Calculated properties

BaZrSb2O8 (P-3m1)
functional: PBEsol
shear modulus (Hill average): 22.64 GPa
Young's modulus (Hill average): 60.26 GPa
elastic constant C11: 111.9 GPa
elastic constant C12: 70.78 GPa
elastic constant C13: 25.18 GPa

In3GaAsSb3 (R3m)
functional: PET-OMat-S (machine-learned potential)
shear modulus (Hill average): 19.72 GPa
Young's modulus (Hill average): 50.69 GPa
elastic constant C11: 70.03 GPa
elastic constant C12: 26.77 GPa
elastic constant C13: 21.15 GPa
elastic constant C33: 75.48 GPa

InAlPAs (P2221)
functional: PBEsol
shear modulus (Hill average): 35.05 GPa
Young's modulus (Hill average): 90.09 GPa
Poisson's ratio (Hill average): 0.285
Vickers hardness (empirical estimate): 5.292 GPa
longitudinal speed of sound in a polycrystal: 5.221 km/s

Hg4SSeTe2 (Amm2)
functional: Stillinger-Weber (force field)
shear modulus (Hill average): 16.36 GPa
Young's modulus (Hill average): 44.15 GPa
Poisson's ratio (Hill average): 0.349
longitudinal speed of sound in a polycrystal: 2.954 km/s
transverse speed of sound in a polycrystal: 1.421 km/s
elastic Debye temperature: 153.2 K

LaPtIn3 (I4mm)
functional: MACE-MPA-0 (machine-learned potential)
shear modulus (Hill average): 21.00 GPa
Young's modulus (Hill average): 57.20 GPa
elastic constant C11: 89.36 GPa
elastic constant C12: 55.41 GPa
elastic constant C13: 61.35 GPa
elastic constant C33: 88.15 GPa

B1 yttrium antimonide
functional: PBEsol
remark: doubtful
shear modulus (Hill average): 38.29 GPa
Young's modulus (Hill average): 96.08 GPa
elastic constant C11: 162.5 GPa
Poisson's ratio (Hill average): 0.255
longitudinal speed of sound in a polycrystal: 4.364 km/s
transverse speed of sound in a polycrystal: 2.504 km/s

La3YRh4 (Cm)
functional: MACE-MPA-0 (machine-learned potential)
shear modulus (Hill average): 20.97 GPa
Young's modulus (Hill average): 57.86 GPa
highest zone-centre vibration of the computed cell: 138.0 cm⁻¹
energy of mixing from LaRh and YRh in the Cmcm structure: 3.924 meV/atom
Poisson's ratio (Hill average): 0.380
longitudinal speed of sound in a polycrystal: 3.646 km/s

Ba2P (I4/mmm)
functional: PET-MAD-S 1.6 (machine-learned potential)
shear modulus (Hill average): 19.44 GPa
Young's modulus (Hill average): 48.66 GPa
elastic constant C11: 59.65 GPa
elastic constant C12: 9.60 GPa
elastic constant C13: 20.02 GPa
elastic constant C33: 82.39 GPa

BeHgMg2S4 (R3m)
functional: SevenNet-l3i5 (machine-learned potential)
shear modulus (Hill average): 16.37 GPa
Young's modulus (Hill average): 44.77 GPa
elastic constant C11: 73.95 GPa
elastic constant C12: 45.94 GPa
elastic constant C13: 39.59 GPa
elastic constant C33: 115.8 GPa

Ag2CdGeSe3Te (Cm)
functional: PBEsol
shear modulus (Hill average): 14.47 GPa
Young's modulus (Hill average): 39.64 GPa
Poisson's ratio (Hill average): 0.369
longitudinal speed of sound in a polycrystal: 3.444 km/s
transverse speed of sound in a polycrystal: 1.567 km/s
elastic Debye temperature: 175.4 K

CSi11 (Pmm2)
functional: PBEsol
shear modulus (Hill average): 65.33 GPa
Young's modulus (Hill average): 161.3 GPa
Poisson's ratio (Hill average): 0.234
Vickers hardness (empirical estimate): 9.865 GPa
longitudinal speed of sound in a polycrystal: 8.764 km/s
transverse speed of sound in a polycrystal: 5.164 km/s

Mg3HgS2Se2 (Pmm2)
functional: PBEsol
shear modulus (Hill average): 15.78 GPa
Young's modulus (Hill average): 43.05 GPa
highest zone-centre vibration of the computed cell: 336.7 cm⁻¹
Poisson's ratio (Hill average): 0.364
longitudinal speed of sound in a polycrystal: 4.226 km/s
transverse speed of sound in a polycrystal: 1.956 km/s

BaSr3Ag4Se6 (Cm)
functional: SevenNet-0 (machine-learned potential)
shear modulus (Hill average): 14.62 GPa
Young's modulus (Hill average): 38.99 GPa
highest zone-centre vibration of the computed cell: 151.6 cm⁻¹
energy of mixing from Ba2Ag2Se3 and Sr2Ag2Se3 in the C2/m structure: -5.388 meV/atom
Poisson's ratio (Hill average): 0.333
longitudinal speed of sound in a polycrystal: 3.196 km/s

Y2Ir2Cu (Immm)
functional: MACE-MPA-0 (machine-learned potential)
shear modulus (Hill average): 39.62 GPa
Young's modulus (Hill average): 106.3 GPa
Poisson's ratio (Hill average): 0.342
longitudinal speed of sound in a polycrystal: 3.979 km/s
transverse speed of sound in a polycrystal: 1.949 km/s
elastic Debye temperature: 240.4 K

Hg7Se5Te2 (R3m)
functional: PBEsol
shear modulus (Hill average): 13.83 GPa
Young's modulus (Hill average): 37.85 GPa
elastic constant C11: 71.26 GPa
elastic constant C12: 38.39 GPa
elastic constant C13: 33.87 GPa
elastic constant C33: 77.39 GPa

CuIn2AsTe2 (I-4m2)
functional: PET-OMAD-S (machine-learned potential)
shear modulus (Hill average): 20.16 GPa
Young's modulus (Hill average): 53.32 GPa
elastic constant C11: 81.83 GPa
elastic constant C12: 26.34 GPa
elastic constant C13: 42.06 GPa
elastic constant C33: 66.42 GPa